Calculated properties

DFT (r2SCAN) run on Sr2CuH2Se4O12 in P-1, #2 finished: isochoric specific heat at 298 K = 0.505 J/(g K)
r²SCAN+rVV10 run on CsScGeS3 in P21/m finished: isochoric specific heat at 298 K = 0.399 J/(g K)
DFT (r2SCAN) run on Ba2SrO3 in P-3m1 finished: isochoric specific heat at 298 K = 0.339 J/(g K)
r²SCAN+rVV10 run on ZrCl3 in C2/m finished: isochoric specific heat at 298 K = 0.466 J/(g K)
DFT (r2SCAN) run on Ba2GeO4 in Pnma, #62 finished: isochoric specific heat at 298 K = 0.347 J/(g K)
r²SCAN+U run on CoSrLiF6 in P21/c, #14 finished: isochoric specific heat at 298 K = 0.714 J/(g K)
DFT (r2SCAN) run on La3Si6N11 in P4bm, #100 finished: isochoric specific heat at 298 K = 0.423 J/(g K)
r²SCAN+rVV10 run on AgTbBaS3 in C2/m, #12 finished: isochoric specific heat at 298 K = 0.283 J/(g K)
DFT (r2SCAN) run on InPdAgO4 in Imma, #74 finished: isochoric specific heat at 298 K = 0.350 J/(g K)
DFT (r2SCAN) run on Ba2Cu2O3 in C2/m finished: isochoric specific heat at 298 K = 0.338 J/(g K)
DFT (r2SCAN) run on ZrY2O5 in Pnma, #62 finished: isochoric specific heat at 298 K = 0.449 J/(g K)
DFT (r2SCAN) run on ZrNa2Ge2O7 in P-1, #2 finished: isochoric specific heat at 298 K = 0.580 J/(g K)